formula  symmetry  case  method  computed bandgap energy [eV]
Ca3Al2As4  C2/c  -2.4% biaxial strain in the (010) plane  DSH  1.76
rhombohedral Ti2TaMo2  No. 166  -  r²SCAN  0.00
trigonal ordered WS0.75Se1.25  No. 156  -  HSE06+D3(BJ)  0.82
K2NiF4-type Ca2SiO4  -  -1% (100) biaxial strain  HSE  6.17
rhombohedral Mg4S2SeTe  No. 160  -  r²SCAN  2.00
hexagonal C6N6O3  No. 176  under an applied pressure of 2 GPa  HSE06+D3(BJ)  3.46
Ag2MgSiO4  I-42m  -  HSE  2.31
orthorhombic TiAgGa  No. 38  -  HSE03  0.00